| Compound | Case | Theory | Remark | Co 2p3/2 core-level binding energy (CLBE, Fermi-level reference, aligned to one measured peak) [eV] |
|---|---|---|---|---|
| bare Co(0001) | surface Co atom (bonded to 9 Co, and to Cl and W of the adsorbate; 0.2 Å above the adsorbate-free surface's top heavy atom; one of 3 alike) beside intact adsorbed WCl5, coverage 1.19 per nm² | RPBE ΔSCF on r2SCAN+rVV10 geometries | its lab check passed, but had no case like this; its calibration, in a metal, may not carry over; about the mean of a spin-split line | 778.15 |